Compound & Symmetry & System & Method & Remark & Residual resistivity [μΩ cm] & Residual resistivity per defect concentration [μΩ cm per % of sites] \\
\hline
Al & Fm-3m, cubic & randomly placed In atoms on Al sites, 5.8 defects per 100 lattice sites, static lattice, directionally averaged & LDA + Kubo-Greenwood on PBEsol geometries & - & 1.4 & 0.24 \\
Mo & Im-3m & randomly placed F atoms on Mo sites, 12.0 per 100 lattice sites, atoms at rest, averaged over directions & PBEsol + Kubo-Greenwood & the lattice partly rebuilt itself on relaxing & 85.9 & 7.2 \\
NiAl & Pm-3m & randomly placed Si atoms on Al sites, 6.1 per 100 lattice sites, or 12% of the Al sites, atoms at rest, averaged over directions & LDA + Kubo-Greenwood on PBEsol geometries & - & 3.5 & 0.57 \\
NiSi & Pnma, orthorhombic & randomly placed V atoms on Ni sites, defect site fraction 3.1/100 overall, 6% on Ni sites, FM initial guess, static ions, mean over x, y and z, σ = σ_↑ + σ_↓ & LDA + Kubo-Greenwood on PBEsol geometries & spin mixing could raise it & 93.4 & 30 \\
Ru & P63/mmc, hexagonal & randomly placed Hf atoms on Ru sites, 3.1 defects per 100 lattice sites, static lattice, directionally averaged & PBEsol + Kubo-Greenwood & - & 13.2 & 4.2 \\
Ta & Im-3m, cubic & randomly placed Ru atoms on Ta sites, 12.0 defects per 100 lattice sites, static lattice, directionally averaged & PBEsol + Kubo-Greenwood & - & 19.0 & 1.6 \\
TiSi2 & Fddd, orthorhombic & randomly placed Zr atoms on Ti sites, c = 11.9/100 per lattice site, or 36% relative to Ti sites only, static ions, directional average & LDA + Kubo-Greenwood on PBEsol geometries & the extrapolation to zero broadening is over 20% unsure; may be somewhat high, as the method gives the perfect crystal a resistivity too & 4.5 & 0.38 \\
CoSi2 & Fm-3m, cubic & randomly placed Co atoms on Si sites, defect site fraction 12.1/100 overall, 18% on Si sites, FM initial guess, static ions, mean over x, y and z, σ = σ_↑ + σ_↓ & r2SCAN + Kubo-Greenwood on PBEsol geometries & spin mixing could raise it; this functional tends to overestimate metals' moments & 151 & 13 \\